crystal & space group & system & functional & remark & equilibrium vacancy-mechanism diffusion activation energy Q, measured from its lowest-energy site [eV] \\
\hline
Al & Fm-3m & dissolved Bi & r2SCAN & this method missed its lab check on differences between solutes & 1.03 \\
cubic silver (Ag) & Fm-3m & Rh solute & r2SCAN & this method missed its lab check on differences between solutes & 2.10 \\
W & Im-3m & dissolved Be & optB86b-vdW on r²SCAN geometries & the same calculation in r2SCAN missed its lab check on differences between solutes & 4.97 \\